* cubic diamond (C), Vac$_\text{C}$-mediated Sn$_\text{C}$ diffusion, path: the lowest for long-range travel, charge -2: r2SCAN (remark: depends on the cell's size; this method missed its lab check) migration volume (positive if pressure raises the barrier) 6.0 Å³, slope of the migration barrier with tensile biaxial strain in the (001) plane (minimum over orientations) -501 meV/%, slope of the migration barrier with tensile biaxial strain in the (001) plane (maximum over orientations) 92 meV/%, slope of the migration barrier with tensile strain under uniaxial stress along [110] (minimum over orientations) -247 meV/%, slope of the migration barrier with tensile strain under uniaxial stress along [110] (maximum over orientations) 333 meV/%
* diamond cubic Si (Fd$\bar{3}$m), interstitial boron diffusion, path: the lowest for long-range travel, charge +1: HSE06 (remark: a rival form or path lies close; the same calculation in r2SCAN missed its lab check) migration volume (positive if pressure raises the barrier) 15.9 Å³, slope of the migration barrier with tensile biaxial strain in the (001) plane -122 meV/%, slope of the migration barrier with tensile strain under uniaxial stress along [110] (minimum over orientations) -82 meV/%, slope of the migration barrier with tensile strain under uniaxial stress along [110] (maximum over orientations) -32 meV/%
* monoclinic HfO$_{2}$ (P2$_{1}$/c), Vac$_\text{Hf}$-mediated Nb$_\text{Hf}$ diffusion, path: the lowest for long-range travel along one line, charge -3: r2SCAN (remark: a rival form or path lies close; not checked against measurements) migration volume (positive if pressure raises the barrier) 5.5 Å³, slope of the migration barrier with tensile biaxial strain in the (001) plane -3 meV/%, slope of the migration barrier with tensile strain under uniaxial stress along [100] -77 meV/%
* 4H-SiC, interstitial hydrogen diffusion, path: the lowest for long-range travel within one plane, charge -1: HSE06 (remark: a rival form or path lies close; not checked against measurements) migration volume (positive if pressure raises the barrier) 2.6 Å³, slope of the migration barrier with tensile biaxial strain in the (001) plane -58 meV/%, slope of the migration barrier with tensile strain under uniaxial stress along [100] (minimum over orientations) -43 meV/%, slope of the migration barrier with tensile strain under uniaxial stress along [100] (maximum over orientations) -13 meV/%